{"compound": "trigonal La3Te2S", "space_group": "P-3m1", "system": "neutral missing La atom (v_La) (next to 6 Te), 24-atom cell", "method": "N12", "density of states within about 0.4 eV of the Fermi level [states/eV per atom]": 0.969}
{"compound": "trigonal Al3MoNb2N6", "space_group": "P3m1", "system": "neutral H interstitial (H_i), 48-atom cell", "method": "PBEsol", "remark": "doubtful: the cells may differ in a second way, such as a distortion that only some of them made, so their differences needn't come from the stated change", "density of states within about 0.4 eV of the Fermi level [states/eV per atom]": 0.454}
{"compound": "Hf2Mn3Fe", "space_group": "R-3m", "method": "HSE06", "density of states within about 0.4 eV of the Fermi level [states/eV per atom]": 0.484, "spin polarisation near the Fermi level [%]": -29.63, "largest spin moment on one atom [μB]": 3.304}
{"compound": "monoclinic Al2Ru3Si", "space_group": "P2/m", "method": "LDA", "density of states within about 0.4 eV of the Fermi level [states/eV per atom]": 0.560}